Computed values

| Formula | Symmetry | System | Functional | Bond length N-O (at the defect) [Å] |
|---|---|---|---|---|
| hafnon (HfSiO4) | - | Al substitutional on Si neighboring a N substitutional on O, charge +3, C1 symmetry | RPBE at r²SCAN's lattice | 1.176 |
| HfO2 | Pca21 | N on O's site next to Sc on Hf's site, charge 0, at a 3-fold site of O, C1 symmetry | RPBE at r²SCAN's lattice | 1.537 |